Calculated properties

r2SCAN + T-matrix and Boltzmann transport predicts that a Si-on-O substitution (SiO) in beta-Ga2O3 in C2/m (neutral defect, Si relaxed away from the ideal threefold O position shared by two Ga-centered tetrahedra, mean over all directions) (remark: this method missed its lab check) has a lattice thermal conductivity at 300 K (1e17 defects/cm³) of 18.7 W/(m K), a lattice thermal conductivity at 300 K (1e18 defects/cm³) of 18.7 W/(m K), a lattice thermal conductivity at 300 K (1e19 defects/cm³) of 18.1 W/(m K), a lattice thermal conductivity at 300 K (1e20 defects/cm³) of 14.6 W/(m K) and a lattice thermal conductivity at 300 K (1e21 defects/cm³) of 8.14 W/(m K).